DFT results

aqueous-phase reaction between HBr and Ge(OH)3(OGe(OH)3) producing GeBr(OH)3 and Ge(OH)4, undissociated solutes at 1 mol L⁻¹ in pure water, no explicit solvent molecules; LC-ωPBE-D3(BJ)/SMD//B3LYP-D4 (remark: checked against only a few measurements); G(products) − G(reactants) at 25 °C: -35.6 kJ/mol
aqueous reaction H3PO4 + [Si(OH)3(OGa(OH)3)]⁻ → [P(O)(OH)2(OGa(OH)3)]⁻ + Si(OH)4, undissociated solutes at 1 mol L⁻¹ in pure water, no explicit solvent molecules; ωB97M-V/C-PCM//B3LYP-D4 (remark: checked against only a few measurements); G(products) − G(reactants) at 25 °C: -41.4 kJ/mol
aqueous transformation of the reactants HF and Y(OH)2(OHf(OH)3)(H2O) into the products HfF(OH)3 and Y(OH)3(H2O), undissociated solutes at 1 mol L⁻¹ in pure water, no explicit solvent molecules; LC-ωPBE-D3(BJ)/SMD//B3LYP-D4 (remark: checked against only a few measurements; the continuum hydrates HF too weakly); G(products) − G(reactants) at 25 °C: -46.3 kJ/mol
formation of NH3 and Zr(OH)4 from H2O and Zr(OH)3(NH2) in aqueous solution, undissociated solutes at 1 mol L⁻¹ in pure water, no explicit solvent molecules; LC-ωPBE-D3(BJ)/SMD//B3LYP-D4 (remark: checked against only a few measurements); G(products) − G(reactants) at 25 °C: -64.4 kJ/mol
formation of GeH3(OH) and GeCl(OH)3 from HCl and Ge(OH)3(OGeH3) in aqueous solution, undissociated solutes at 1 mol L⁻¹ in pure water, no explicit solvent molecules; ωB97M-V/SMD//B3LYP-D4 (remark: checked against only a few measurements); G(products) − G(reactants) at 25 °C: -27.7 kJ/mol; ΔE_elec of reaction: -28.1 kJ/mol
formation of H2SO4 and Ge(OH)2(SiH3)(OSiH3) from S(O)2(OH)(OOH) and Ge(OH)2(SiH3)2 in aqueous solution, undissociated solutes at 1 mol L⁻¹ in pure water, no explicit solvent molecules; LC-ωPBE-D3(BJ)/SMD//B3LYP-D4 (remark: checked against only a few measurements); G(products) − G(reactants) at 25 °C: -475.3 kJ/mol
formation of HCl and GeF(OH)3 from HF and GeCl(OH)3 in aqueous solution, undissociated solutes at 1 mol L⁻¹ in pure water, no explicit solvent molecules; DLPNO-CCSD(T)/CBS//B3LYP-D4 plus ωB97M-V/SMD solvation (remark: checked against only a few measurements; the continuum hydrates HF too weakly); G(products) − G(reactants) at 25 °C: 6.5 kJ/mol
formation of AsH3 and GaFCl2(H2O) from HF and GaCl2(AsH2)(H2O) in aqueous solution, undissociated solutes at 1 mol L⁻¹ in pure water, no explicit solvent molecules; ωB97M-V/SMD//B3LYP-D4 (remark: checked against only a few measurements; the continuum hydrates HF too weakly); G(products) − G(reactants) at 25 °C: -31.0 kJ/mol; ΔE_elec of reaction: -20.0 kJ/mol
formation of CH3COOH and SiH2(OH)(OPH2) from CH3C(O)OOH and SiH2(OH)(PH2) in aqueous solution, undissociated solutes at 1 mol L⁻¹ in pure water, no explicit solvent molecules; PBE0-D3(BJ)/SMD//B3LYP-D4 (remark: checked against only a few measurements); G(products) − G(reactants) at 25 °C: -377.8 kJ/mol
formation of CH3COOH and Si(OH)(SiH3)(SnH3)(OSiH3) from CH3C(O)OOH and Si(OH)(SiH3)2(SnH3) in aqueous solution, undissociated solutes at 1 mol L⁻¹ in pure water, no explicit solvent molecules; DLPNO-CCSD(T)/CBS//B3LYP-D4 plus ωB97M-V/SMD solvation (remark: checked against only a few measurements); G(products) − G(reactants) at 25 °C: -523.1 kJ/mol
formation of SiH3(NH2) and SiF(OH)3 from HF and Si(OH)3(NHSiH3) in aqueous solution, undissociated solutes at 1 mol L⁻¹ in pure water, no explicit solvent molecules; r2SCAN-D4/SMD//B3LYP-D4 (remark: checked against only a few measurements; the continuum hydrates HF too weakly); G(products) − G(reactants) at 25 °C: -76.7 kJ/mol
formation of SiF3(OH) and SnH4 from SiF3(SnH3) and H2O in aqueous solution, undissociated solutes at 1 mol L⁻¹ in pure water, no explicit solvent molecules; r2SCAN-D4/SMD//B3LYP-D4 (remark: checked against only a few measurements); G(products) − G(reactants) at 25 °C: -99.1 kJ/mol
the aqueous reaction CH3C(O)OOH + Si(GeH3)2(OSiH3)2 → CH3COOH + Si(GeH3)(OGeH3)(OSiH3)2, undissociated molecules at 1 mol/L in pure water, no explicit solvent; r2SCAN-D4/SMD//B3LYP-D4 (remark: checked against only a few measurements); G(products) − G(reactants) at 25 °C: -457.3 kJ/mol
the aqueous reaction HF + GeCl(OH)2(OGeH3) → GeH3(OH) + GeFCl(OH)2, undissociated molecules at 1 mol/L in pure water, no explicit solvent; LC-ωPBE-D3(BJ)/SMD//B3LYP-D4 (remark: checked against only a few measurements; the continuum hydrates HF too weakly); G(products) − G(reactants) at 25 °C: -17.2 kJ/mol
the aqueous reaction H2SO4 + Zn(OH)(OZn(OH)(H2O)2)(H2O)2 → Zn(OH)(OS(O)2(OH))(H2O)2 + Zn(OH)2(H2O)2, undissociated molecules at 1 mol/L in pure water, no explicit solvent; PBE0-D3(BJ)/SMD//B3LYP-D4 (remark: checked against only a few measurements); G(products) − G(reactants) at 25 °C: -75.5 kJ/mol
the aqueous reaction Si(CH3)3(OSi(OH)3) + H2O2 → Si(CH3)3(OOH) + Si(OH)4, undissociated molecules at 1 mol/L in pure water, no explicit solvent; PBE0-D3(BJ)/SMD//B3LYP-D4 (remark: checked against only a few measurements); G(products) − G(reactants) at 25 °C: 19.9 kJ/mol
formation of Si(OH)2(GeH3)2 and SiH4 from H2O and Si(OH)(GeH3)2(SiH3) in aqueous solution, undissociated solutes at 1 mol L⁻¹ in pure water, no explicit solvent molecules; ωB97M-V/C-PCM//B3LYP-D4 (remark: checked against only a few measurements); G(products) − G(reactants) at 25 °C: -106.6 kJ/mol
formation of GeH4 and GeH(OH)(GeH3)2 from H2O and GeH(GeH3)3 in aqueous solution, undissociated solutes at 1 mol L⁻¹ in pure water, no explicit solvent molecules; ωB97M-V/C-PCM//B3LYP-D4 (remark: checked against only a few measurements); G(products) − G(reactants) at 25 °C: 16.1 kJ/mol
formation of SiF(GeH3)(OSiH3)2 and GeH4 from HF and Si(GeH3)2(OSiH3)2 in aqueous solution, undissociated solutes at 1 mol L⁻¹ in pure water, no explicit solvent molecules; ωB97M-V/SMD//B3LYP-D4 (remark: checked against only a few measurements; the continuum hydrates HF too weakly); G(products) − G(reactants) at 25 °C: -145.7 kJ/mol; ΔE_elec of reaction: -137.6 kJ/mol
formation of SiF2(OH)(SiH3) and SiH4 from HF and SiF(OH)(SiH3)2 in aqueous solution, undissociated solutes at 1 mol L⁻¹ in pure water, no explicit solvent molecules; ωB97M-V/C-PCM//B3LYP-D4 (remark: checked against only a few measurements); G(products) − G(reactants) at 25 °C: -164.0 kJ/mol
formation of H2O and SiH2(OH)(OSiH2OH) from H2O2 and SiH2(OH)(SiH2OH) in aqueous solution, undissociated solutes at 1 mol L⁻¹ in pure water, no explicit solvent molecules; ωB97M-V/C-PCM//B3LYP-D4 (remark: checked against only a few measurements); G(products) − G(reactants) at 25 °C: -573.0 kJ/mol
aqueous transformation of the reactants HF and Y(OH)2(OYF2(H2O))(H2O) into the products YF3(H2O) and Y(OH)3(H2O), undissociated solutes at 1 mol L⁻¹ in pure water, no explicit solvent molecules; LC-ωPBE-D3(BJ)/SMD//B3LYP-D4 (remark: checked against only a few measurements; the continuum hydrates HF too weakly); G(products) − G(reactants) at 25 °C: -34.5 kJ/mol
formation of Si(OOH)(SiH3)3 and H2 from H2O2 and SiH(SiH3)3 in aqueous solution, undissociated solutes at 1 mol L⁻¹ in pure water, no explicit solvent molecules; ωB97M-V/C-PCM//B3LYP-D4 (remark: checked against only a few measurements); G(products) − G(reactants) at 25 °C: -28.1 kJ/mol
formation of H2O and GeH2(OOH)(SiH3) from H2O2 and GeH2(OH)(SiH3) in aqueous solution, undissociated solutes at 1 mol L⁻¹ in pure water, no explicit solvent molecules; r2SCAN-D4/SMD//B3LYP-D4 (remark: checked against only a few measurements); G(products) − G(reactants) at 25 °C: 3.2 kJ/mol
formation of HCl and SiF(OH)(OSiH3)2 from HF and SiCl(OH)(OSiH3)2 in aqueous solution, undissociated solutes at 1 mol L⁻¹ in pure water, no explicit solvent molecules; PBE0-D3(BJ)/SMD//B3LYP-D4 (remark: checked against only a few measurements; the continuum hydrates HF too weakly); G(products) − G(reactants) at 25 °C: -37.7 kJ/mol
formation of SiH2F(OSiH3) and H2O from SiH2F(SiH3) and H2O2 in aqueous solution, undissociated solutes at 1 mol L⁻¹ in pure water, no explicit solvent molecules; ωB97M-V/SMD//B3LYP-D4 (remark: checked against only a few measurements); G(products) − G(reactants) at 25 °C: -535.8 kJ/mol; ΔE_elec of reaction: -553.5 kJ/mol
aqueous reaction Si(NH2)3(N(CH3)(SiH3)) + H3PO4 → SiH3(NHCH3) + Si(NH2)3(OP(O)(OH)2), undissociated solutes at 1 mol L⁻¹ in pure water, no explicit solvent molecules; LC-ωPBE-D3(BJ)/SMD//B3LYP-D4 (remark: checked against only a few measurements); G(products) − G(reactants) at 25 °C: -87.2 kJ/mol
formation of SiF(OH)(GeH3)2 and GeH4 from HF and Si(OH)(GeH3)3 in aqueous solution, undissociated solutes at 1 mol L⁻¹ in pure water, no explicit solvent molecules; r2SCAN-D4/SMD//B3LYP-D4 (remark: checked against only a few measurements; the continuum hydrates HF too weakly); G(products) − G(reactants) at 25 °C: -116.3 kJ/mol
reaction in water from reactants H3PO4 and SiF(OH)3 to products H2O and SiF(OH)2(OP(O)(OH)2), undissociated solutes at 1 mol L⁻¹ in pure water, no explicit solvent molecules; ωB97M-V/SMD//B3LYP-D4 (remark: checked against only a few measurements); G(products) − G(reactants) at 25 °C: 13.5 kJ/mol; ΔE_elec of reaction: -4.9 kJ/mol
aqueous reaction H2SO4 + Al(OH)2(NHAl(OH)2(H2O))(H2O) → S(O)2(OH)(OAl(OH)2(H2O)) + Al(OH)2(NH2)(H2O), undissociated solutes at 1 mol L⁻¹ in pure water, no explicit solvent molecules; LC-ωPBE-D3(BJ)/SMD//B3LYP-D4 (remark: checked against only a few measurements); G(products) − G(reactants) at 25 °C: -89.8 kJ/mol
aqueous reaction CH3COOH + In(OH)2(OIn(OH)2(H2O))(H2O) → In(OH)2(OC(O)(CH3))(H2O) + In(OH)3(H2O), undissociated solutes at 1 mol L⁻¹ in pure water, no explicit solvent molecules; ωB97M-V/C-PCM//B3LYP-D4 (remark: checked against only a few measurements); G(products) − G(reactants) at 25 °C: 16.0 kJ/mol
formation of H2O and GeHCl(GeH3)2 from HCl and GeH(OH)(GeH3)2 in aqueous solution, undissociated solutes at 1 mol L⁻¹ in pure water, no explicit solvent molecules; r2SCAN-D4/SMD//B3LYP-D4 (remark: checked against only a few measurements); G(products) − G(reactants) at 25 °C: -54.7 kJ/mol